DFT results

rev-vdW-DF2 predicts that an adlayer of OH on Ir(211) (1.09 nm² cell) (remark: at best metastable in rev-vdW-DF2; lies above a mixture of thinner and denser layers in rev-vdW-DF2) has an E$_{form}$ per adsorbate (mean, 7.3 nm⁻², reference states H$_{2}$O(g), H$_{2}$(g)) of -0.31 eV and an E$_{form}$ per adsorbate (mean, 9.1 nm⁻², reference states H$_{2}$O(g), H$_{2}$(g)) of -0.27 eV.
RPBE//rev-vdW-DF2 predicts that Si adatom layer on Si/Ti-terminated Ti$_{5}$Si$_{3}$(0001) (surface cell area 1.44 nm²) (remark: not checked against measurements; at best metastable in rev-vdW-DF2; its magnetic state may differ from rev-vdW-DF2's; the program warned about an electronic state) has an E$_{form}$ per adsorbate (mean, 19.4 nm⁻², reference states SiH$_{4}$(g), H$_{2}$(g)) of 0.11 eV.
optB88-vdW//rev-vdW-DF2 gives an adlayer of atomic C on Mo/N-terminated β-Mo2N(001) (1.08 nm² cell) (remark: not checked against measurements) an E$_{form}$ per adsorbate (mean, 0.9 nm⁻², reference states CH$_{4}$(g), H$_{2}$(g)) of 0.62 eV, an E$_{form}$ per adsorbate (mean, 3.7 nm⁻², reference states CH$_{4}$(g), H$_{2}$(g)) of 0.72 eV and an E$_{form}$ per adsorbate (mean, 5.6 nm⁻², reference states CH$_{4}$(g), H$_{2}$(g)) of 0.90 eV.
rev-vdW-DF2 predicts that an adlayer of CHC on Si-terminated ZrSi2(021) (axes c < a < b) (0.92 nm² cell) (remark: not checked against measurements; the surface itself rearranges) has an E$_{form}$ per adsorbate (mean, 9.8 nm⁻², reference states CH$_{4}$(g), H$_{2}$(g)) of 3.18 eV and an E$_{form}$ per adsorbate (mean, 12.0 nm⁻², reference states CH$_{4}$(g), H$_{2}$(g)) of 3.47 eV.
rev-vdW-DF2 gives an adsorbate layer of CH$_{3}$C on TaSi$_{2}$(10$\bar{1}$2) with Si termination (surface cell area 1.53 nm²) (remark: not checked against measurements; the surface itself rearranges) an E$_{form}$ per adsorbate (mean, 7.9 nm⁻², reference states CH$_{4}$(g), H$_{2}$(g)) of 1.93 eV, an E$_{form}$ per adsorbate (mean, 8.5 nm⁻², reference states CH$_{4}$(g), H$_{2}$(g)) of 2.03 eV, an E$_{form}$ per adsorbate (mean, 9.8 nm⁻², reference states CH$_{4}$(g), H$_{2}$(g)) of 2.24 eV and an E$_{form}$ per adsorbate (mean, 10.5 nm⁻², reference states CH$_{4}$(g), H$_{2}$(g)) of 2.35 eV.
RPBE//rev-vdW-DF2 predicts that an adsorbate layer of NH$_{2}$ on Al$_{3}$Ti(110) with Al termination (surface cell area 1.4 nm²) (remark: not checked against measurements; the surface itself rearranges; at best metastable in rev-vdW-DF2; may be far too high, as forms that rebuild the surface were set aside) has an E$_{form}$ per adsorbate (mean, 14.3 nm⁻², reference states NH$_{3}$(g), H$_{2}$(g)) of 0.06 eV.
r2SCAN+rVV10//rev-vdW-DF2 predicts that an adlayer of atomic O on Si-terminated MnP-type RhSi(011) (axes b < a < c) (1.58 nm² cell) (remark: not checked against measurements; lies above a mixture of thinner and denser layers in rev-vdW-DF2) has an E$_{f}$ per adsorbate at 2.5 nm⁻² (average, referenced to O$_{2}$(g)) of -2.32 eV.
rev-vdW-DF2 predicts that CN/RuSi(110), CsCl-type, Ru/Si-terminated surface (surface cell area 0.97 nm²) (remark: not checked against measurements; the surface itself rearranges; at best metastable in rev-vdW-DF2; a forced packing, past saturation) has an adsorbate formation energy, averaged over all adsorbates at 14.4/nm², with respect to CH$_{4}$(g), NH$_{3}$(g) and H$_{2}$(g) of 3.78 eV.